Computed values

formula	space group	system	functional	remark	result
LaCuO3	Pbcm, no. 57	-	sX-LDA	-	computed smallest direct gap 2.772 eV
NbSe2Br2	C2/m	sheet, 2 layers	r2SCAN+D3(BJ)	-	electron affinity 4.16 eV
Y2Fe2CSn2	C2/m, no. 12	-	DFT (r2SCAN)	-	formation energy -0.33 eV/atom
calcium stannate (CaSnO3)	P21/c, no. 14	N_{O} (next to 1 Sn), substituted fraction x = 1/24	r2SCAN+D3(BJ)-ATM	-	net spin moment of the cell 1 μB; largest spin moment on one atom 0.724 μB
(101) V8W surface	I4/mmm, no. 139	8.5 Å thick	r2SCAN+D3(BJ)	-	surface energy 3.44 J/m2
Ba3LaY3O9	R3	-	DFT (r2SCAN)	-	volume 17.8 Å³/atom
MgCuIn4	I4/mcm	Au substituting for Cu, 1 in 4	DFT (r2SCAN)	-	substitution energy -0.87 eV
(100) ordered Hg0.2Zn0.8Te surface	I-4m2, no. 119	6.5 Å thick	hybrid DFT (HSE06)	-	electron affinity 3.43 eV
Lu3Te2SeH3	R32, no. 155	-	DFT (r2SCAN)	doubtful	electron effective mass 0.23 m_e
ilmenite-type magnesium metagermanate	-	In_{Mg}, substituted fraction x = 1/8	WC	doubtful: it includes the strain energy of another functional's geometry	substitution energy 4.88 eV
Sr3ZrFe2O9	P-3m1, no. 164	Mn_{Fe}, substituted fraction x = 1/6	hybrid DFT (HSE06)	-	net spin moment of the cell 23 μB; largest spin moment on one atom 3.904 μB
TeSe2	C2, no. 5	ultrathin sheet, 2-layer slab	r2SCAN+D3(BJ)	-	cleavage energy 0.38 J/m2
(10-10) Nb2PtGa3 surface	P63/mmc, no. 194	4.5 Å thick	hybrid DFT (HSE06)	-	density of states within about 0.2 eV of the Fermi level 0.748 states/eV per atom
Zr2Nb2CN	P4mm, no. 99	-	PET-OMat-S (machine-learned potential)	-	shear modulus (Hill average) 85.49 GPa; Young's modulus (Hill average) 219.8 GPa; elastic constant C11 291.8 GPa; elastic constant C12 129.9 GPa; elastic constant C13 106.0 GPa; elastic constant C33 271.8 GPa
ZrNH	F-43m	(110) surface, 5.3 Å film	DFT (r2SCAN)	-	ionization potential 4.74 eV
(010) GaAl4P4As surface	Cm, no. 8	3.9 Å thick	WC	-	electron affinity 3.60 eV